Computed values

Within r2SCAN meta-GGA, VZnCd$_{2}$Ga$_{3}$ [C2/m] is found to have a mean separation ⟨d⟩ between zinc and its 10 closest neighbors of 2.808 angstrom and a mean separation ⟨d⟩ between cadmium and its 10 closest neighbors of 2.823 angstrom.